First-principles data

HSE06@PBE predicts that a 2D sheet of I2 Pb1 (ε$_{biax}$ = +0.5% in plane) has a theoretical minimum vertical band gap of 3.550 eV. HSE12 gives Ag1 Cu2 In5 (Cm, #8) a theoretical energy band gap of 0.00 eV. As measured, B12 Sc1 (phase not stated) at ambient pressure has a band gap of 0 eV (a metal, no gap). BEEF-vdW predicts that B12 Sc1 (Fm-3m, #225) (at a pressure of 4.5 GPa) has a theoretical energy band gap of 0.00 eV. HSE06 gives Co3 Fe1 Pt1 (P2$_1$/m, #11) a magnetic moment of 1.92 μB per atom.